{"compound": "Sc₂FeRuCo₄C₂", "space_group": "I4/mmm", "method": "WC", "remark": "doubtful: it includes the strain energy of another functional's geometry", "energy of mixing from ScRuCo2C and ScFeCo2C in the P4/mmm structure [meV/atom]": 6.965}